4H-carborundum, (B_Si + Cl_C) complex, 4H polytype, charge +1, spin 1/2, on the hexagonal site of C and the quasi-cubic site of Si, about C1 symmetry, nucleus: Si with 4 C at 1.87 to 1.90 Å, 3.14 Å from the atom with the most spin
functional: DD-PBE0 on HSE06 geometries
remark: rough, as it's sensitive to the k-mesh; the isotropic part lacks core polarization
Si-29 contact hyperfine constant: -24.9 MHz
axial spin-dipolar term b of the ²⁹Si A-tensor (A∥ = a_iso + 2b): -1.21 MHz

Si (elemental silicon), (Se_Si + Zn_Si) complex, charge +1, spin 1/2, about Cs symmetry, nucleus: Si with 1 Zn at 2.33 Å and 3 Si at 2.33 to 2.34 Å, 4.0 Å from the atom with the most spin
functional: r²SCAN on HSE06 geometries
remark: probably depends on the cell's size; rough, as it's sensitive to the k-mesh; the isotropic part lacks core polarization
Si-29 contact hyperfine constant: 6.24 MHz
axial spin-dipolar term b of the ²⁹Si A-tensor (A∥ = a_iso + 2b): -1.32 MHz